monoclinic Bi₂CdO₄ (P2₁/c) / r²SCAN+rVV10 / shear elastic modulus: 18 GPa / tensile modulus: 46 GPa
monoclinic MgN₂W (P2₁/m) / r²SCAN+rVV10 / shear elastic modulus: 149 GPa / tensile modulus: 372 GPa
monoclinic LuV₃₁C₃₁H (C2/m) / r2SCAN / shear elastic modulus: 206 GPa / tensile modulus: 501 GPa
Ni3Ga2Sn (P-6m2) / r2SCAN / shear elastic modulus: 67 GPa / tensile modulus: 174 GPa
monoclinic Gd₂HfMgO₆ (P2₁/c) / r2SCAN / shear elastic modulus: 82 GPa / tensile modulus: 211 GPa
trigonal Ge₂Rh₂Zn (P3̄m1) / r2SCAN / shear elastic modulus: 38.9 GPa / tensile modulus: 108 GPa
orthorhombic LiNaS (Pnma) / r2SCAN / shear elastic modulus: 28 GPa / tensile modulus: 69 GPa
Li17Zr9N17 (P3m1) / r2SCAN / shear elastic modulus: 107 GPa / tensile modulus: 254 GPa
NaMoAs (P21/m) / r²SCAN+rVV10 / shear elastic modulus: 20 GPa / tensile modulus: 53 GPa
tetragonal C₃NScTa₂Ti (P4/nmm) / r2SCAN / shear elastic modulus: 212 GPa / tensile modulus: 508 GPa
trigonal C₂SnTa₂Zr (P3̄m1) / r2SCAN / shear elastic modulus: 117 GPa / tensile modulus: 285 GPa
ZnInAl2AsSe4 (P1) / r²SCAN+rVV10 / shear elastic modulus: 26 GPa / tensile modulus: 64 GPa
tetragonal LiMg₁₀SiY₂ (P4/nmm) / r2SCAN / shear elastic modulus: 18 GPa / tensile modulus: 49 GPa
tetragonal CsGe₄Ir₄Th (P4/nmm) / PBEsol / shear elastic modulus: 39 GPa / tensile modulus: 96 GPa
tetragonal Ba₃Ir₄Mg₄ (I4/mmm) / r²SCAN+rVV10 / shear elastic modulus: 29 GPa / tensile modulus: 74 GPa
monoclinic CsNaNb₁₆O₃₂Sr₆ (Pm) / r2SCAN / shear elastic modulus: 67 GPa / tensile modulus: 173 GPa
SiB12C2 (Cm) / r2SCAN / shear elastic modulus: 183 GPa / tensile modulus: 431 GPa
hexagonal GeLiY (P6̄2m) / r2SCAN / shear elastic modulus: 52 GPa / tensile modulus: 122 GPa
rhombohedral CdO₃Po (R3̄) / r2SCAN / shear elastic modulus: 33 GPa / tensile modulus: 87 GPa
tetragonal Sc₅Se₄Si (I4/m) / r²SCAN+rVV10 / shear elastic modulus: 54 GPa / tensile modulus: 133 GPa
rhombohedral Li₄S₅Zn₃ (R3m) / r2SCAN / shear elastic modulus: 24 GPa / tensile modulus: 63 GPa
rhombohedral O₆TeW (R3̄) / r²SCAN+U / shear elastic modulus: 110 GPa / tensile modulus: 229 GPa
rhombohedral CaCoO₆Zr₂ (R3̄) / r2SCAN / shear elastic modulus: 48 GPa / tensile modulus: 131 GPa
cubic GaHfLiPt (F4̄3m) / r²SCAN+rVV10 / shear elastic modulus: 76 GPa / tensile modulus: 195 GPa
trigonal Al₂InSb₃ (P3m1) / r²SCAN+rVV10 / shear elastic modulus: 28 GPa / tensile modulus: 72 GPa
Ga27As26N (P1) / r2SCAN / shear elastic modulus: 49 GPa / tensile modulus: 120 GPa
rhombohedral Lu₃O₆Sc (R3̄) / r2SCAN / shear elastic modulus: 75 GPa / tensile modulus: 196 GPa
orthorhombic Dy₂Ru₂Sn (Immm) / r2SCAN / shear elastic modulus: 41 GPa / tensile modulus: 110 GPa
Zr4Co2As5 (P-3m1) / r2SCAN / shear elastic modulus: 52 GPa / tensile modulus: 137 GPa
W4Te7Se (P63mc) / r²SCAN+rVV10 / shear elastic modulus: 32 GPa / tensile modulus: 77 GPa
Y7Cu16TaO32 (C2) / r²SCAN+U / shear elastic modulus: 73 GPa / tensile modulus: 193 GPa
chalcopyrite AgAlS₂ / r²SCAN+rVV10 / shear elastic modulus: 19 GPa / tensile modulus: 52 GPa